First-principles data

Crystal & Symmetry & Case & Functional & Remark & Result \\
\hline
monoclinic Ga$_{3}$AlSb$_{4}$ & Pm & neutral Sb vacancy (V$_{\mathrm{Sb}}$) (site 4 of 4), relative to the pure elements, supercell of 32 atoms & TM & doubtful: it includes the strain energy of another functional's geometry & defect formation enthalpy ΔH$_{f}$ 3.26 eV \\
tetragonal TaMoN & P4/nmm & Sb on the Mo site (Sb$_{\mathrm{Mo}}$), 1-in-8 replacement & LAK & doubtful: it includes the strain energy of another functional's geometry & ΔE$_{sub}$ 2.86 eV \\
cubic La$_{4}$O & Pm-3m & F on the O site (F$_{\mathrm{O}}$), dopant: F, 12.5% & r2SCAN+rVV10 & doubtful & average DOS within approximately ±0.4 eV of the Fermi level 1.041 states/eV per atom \\
trigonal Hf$_{4}$Bi$_{2}$SbP & P-3m1 & Zr on the Hf site (Zr$_{\mathrm{Hf}}$) (3-fold site), dopant: Zr, 25% & r²SCAN & - & lattice parameter a 3.971 Å; lattice parameter c 13.63 Å; doped-site bond distance d$_{avg}$, averaged over the 3 nearest neighbours 2.633 Å; change in cell volume per atom 1.017 % \\
hexagonal Hf$_{6}$RhSn$_{2}$ & P-62m & Nb on the Hf site (Nb$_{\mathrm{Hf}}$) (13-fold site), 1-in-18 replacement & r²SCAN & - & ΔE$_{sub}$ 0.46 eV \\
monoclinic YSc$_{4}$AlN$_{6}$ & Pm & neutral Sc vacancy (V$_{\mathrm{Sc}}$) (site 2 of 4), relative to the pure elements, supercell of 24 atoms & HSE06 & doubtful: it includes the strain energy of another functional's geometry & defect formation enthalpy ΔH$_{f}$ 10.95 eV \\
Ta$_{2}$W$_{9}$Mo & - & (10-10)-oriented film, roughly 8 Å in thickness, a {211} face of the cubic parent, outermost tungsten substituted with rhenium & HSE12s & - & work function 4.46 eV \\
tetragonal BaGeAs$_{2}$ & I-42d & - & MACE-MPA-0 (machine-learned potential) & - & polycrystalline shear modulus in the Voigt-Reuss-Hill approximation 14.05 GPa; E$_{VRH}$ 37.86 GPa; elastic modulus C$_{11}$ 91.26 GPa; elastic modulus C$_{12}$ 46.75 GPa; elastic modulus C$_{13}$ 26.67 GPa; elastic modulus C$_{33}$ 38.76 GPa \\